Calculated properties

crystal & symmetry & functional & bulk modulus [GPa] \\
\hline
MoPt2-type CrNi$_2$ & - & r²SCAN & 182 \\
SnSbSe$_3$ & P2$_1$/m & r2SCAN+rVV10 & 37 \\
CaCu$_4$P$_2$ & R$\bar{3}$m & r²SCAN & 101 \\
ZrNbSi & I4/mmm & r²SCAN & 156 \\
C$_{24}$H$_{30}$Dy$_2$O$_{18}$P$_6$ & P$\bar{1}$ & r2SCAN+rVV10 & 19 \\
AgPdO2 & C2/m & r²SCAN & 81 \\
FePSe & P21/c & r²SCAN & 150 \\
Y$_2$GeTe$_4$ & C2/m & r2SCAN+rVV10 & 38 \\
SrLa$_2$Ga$_4$ & Immm & r²SCAN & 50 \\
BaSr$_2$In$_3$ & P4/mmm & r²SCAN & 29 \\
Pd$_3$Sn$_2$Sb & Cmcm & r²SCAN & 118 \\
GdMgPt & P$\bar{6}$2m & r²SCAN & 88 \\
Ag$_2$Se$_2$O$_7$ & P$\bar{1}$ & r²SCAN & 36 \\
Ba3Pd2Au4 & C2/m & r²SCAN & 54 \\
LaAuZn$_2$ & Cmcm & r²SCAN & 82 \\
ordered Mg$_{0.5}$Hg$_{0.5}$Se & I$\bar{4}$2d & r2SCAN+rVV10 & 52 \\
chalcopyrite BeSnN$_2$ & - & r²SCAN & 169 \\
Ba$_2$CdAs$_2$ & Cmc2$_1$ & r2SCAN+rVV10 & 40 \\
Sr2Pt3InSi4 & P-4m2 & r²SCAN & 114 \\
Mg2Co3Ni & R-3m & r²SCAN & 123 \\
ScNbNi$_2$Sn$_2$ & R3m & r²SCAN & 129 \\
Zr$_2$Ni$_3$Al$_5$ & Cmc2$_1$ & r²SCAN & 137 \\
ErPtSb & F$\bar{4}$3m & r²SCAN & 113 \\
TaRuSb & F$\bar{4}$3m & r²SCAN & 192 \\